Simulation summary

Mg4Pt2Y (P4_2/mnm), (001)-oriented surface, 4.4 Å thin film; vdW-DF; work function: 3.0 eV
HfPTi (P31m), zirconium at the hafnium position (Zr_Hf), 1 out of 9; DFT-r2SCAN; length of lattice vector a: 6.778 Å; c: 3.628 Å; average distance from the dopant site to its 11 nearest neighbors: 2.891 Å; lattice volume change on a per-atom basis: 0.294 %
AgZnZr4 (P4/mmm), (110)-oriented surface, 9.2 Å thin film; r2SCAN+SOC; work function: 4.0 eV
Sb2ScAlO6 (R3m); DFT-HSE06; theoretical energy gap: 4.4 eV
Ca3CrN3 (Cmcm), (001)-oriented surface, 5.0 Å thin film; DFT-PBEsol; maximum atom-resolved spin moment: 0.234 Bohr magnetons
I5KNa4 (Immm), neutral vacant iodine site (Va_I) (site 2 of 3), 30-atom cell, chemical potentials of the pure elements; rSCAN (remark: doubtful: it includes the strain energy of another functional's geometry); E_f: 4.0 eV
AsBiF2Sr2Zn2 (Imma); DFT-PBEsol (remark: doubtful: the gap is so narrow that the bands may be inverted); hole conductivity effective mass (directional harmonic mean): 0.254 m_0
BrI5Ti2 (Amm2); PBEsol+DMFT; maximum PM-phase persistent d-shell moment: 0.869 Bohr magnetons; maximum equal-time d-shell moment: 1.547 Bohr magnetons
In2IrZn (P6_3/mmc); r2SCAN+SOC; DOS within ~0.2 eV of E_F: 0.222 states/eV per atom
Hf6N7Ti (R-3); BEEF-vdW (remark: doubtful); DOS within ~0.4 eV of E_F: 0.350 states/eV per atom
B20 AlPt, iron at the platinum position (Fe_Pt), 1 out of 16; DFT-PBEsol; DOS within ~0.4 eV of E_F: 0.317 states/eV per atom; spin polarisation of the electronic states near the Fermi level: -26.64 %; net spin magnetization integrated over the cell: 2.05 Bohr magnetons; maximum atom-resolved spin moment: 1.763 Bohr magnetons
PdRh2Sc4Zn (R-3m), neutral palladium on the rhodium site (Pd_Rh), 32-atom cell, chemical potentials of the pure elements; DFT-HSE06 (remark: doubtful: it includes the strain energy of another functional's geometry); E_f: 0.3 eV